r²SCAN gives hexagonal calcium palladium germanide (Ca6PdGe2) in P-62m a quadrupole coupling size (Ge) of 11.7 MHz and a highest NQR line (Ge) of 1.95 MHz.

r²SCAN+rVV10 with HSE06 band edges gives a cubic TaN (100) contact on hexagonal CaAgAs (10-10) (remark: this method failed a lab check: a barrier's change between two metals on one substrate) an electron barrier of 0.16 eV and a hole barrier of -0.10 eV.